Simulation summary

optB88-vdW//rev-vdW-DF2 gives atomic chlorine adsorbed on the Si-terminated (111) surface of CoSi2 with 5.4 preadsorbed CH3 per nm² (A = 1.12 nm²) (remark: the same calculation in rev-vdW-DF2 missed its lab check on clean surfaces; the surface itself rearranges; the layer rearranges into a lower form than its reference) an adsorption energy (negative if bound) of -3.75 eV and a change in adsorption energy from the clean surface (positive if weaker) of -0.59 eV.
ωB97M-V//r2SCAN+rVV10 gives atomic N adsorbed on fluorinated bixbyite Y2O3(111), with 9.3 F per nm² (surface coverage 0.52 /nm²) (remark: not checked against measurements; one of several forms of this termination; a bond of the surface opens) an adsorption energy (negative if bound) of -1.47 eV and an adsorption energy (against half a free N2 molecule) of 3.54 eV.
rev-vdW-DF2 predicts that Mo(N(CH3)2)4 adsorbed on Mo(110) precovered with 9.1 CO per nm² (A = 1.75 nm²) (remark: this method missed its lab check on clean surfaces) has an adsorption energy (negative if bound) of -2.85 eV.
ωB97M-V//r2SCAN+rVV10 predicts that acetylacetone (enol) adsorbed on fluorinated MgO(111), with 13.1 bridging F per nm² (molecularly adsorbed at 1.09 per nm²) (remark: not checked against measurements) has an adsorption energy (negative if bound) of -0.52 eV.
r2SCAN+rVV10 gives adsorbed Si2H6 on a bare monoclinic HfO2 (001) surface (molecularly adsorbed at 0.95 per nm²) (remark: not checked against measurements; the surface is metastable, as it has a lower form; at best metastable, as a reacted form is lower in r2SCAN+rVV10; a bond of the surface opens) an adsorption energy (negative if bound) of -1.70 eV.
r2SCAN+rVV10 gives GaMe3 adsorbed on bare β-Si3N4(10-10) (molecularly adsorbed at 0.76 per nm²) (remark: not checked against measurements; partly dissociated, with a bond stretched by over 18%; at best metastable, as a reacted form is lower in r2SCAN+rVV10) an adsorption energy (negative if bound) of -1.44 eV.
rev-vdW-DF2 predicts that CO-precovered Ir(111) (7.8 CO per nm²) with adsorbed NO (A = 1.03 nm²) (remark: this method missed its lab check on clean surfaces) has an adsorption energy (negative if bound) of -1.84 eV and a change in adsorption energy from the clean surface (positive if weaker) of 0.40 eV.
rev-vdW-DF2//r2SCAN+rVV10 gives RuCp2 adsorbed on zinc-blende ZnS(110), with one H2S for each top Zn, a third of them split into SH and H (molecularly adsorbed at 0.82 per nm²) (remark: not checked against measurements; the surface is metastable, as it has a lower form) an adsorption energy (negative if bound) of -0.64 eV.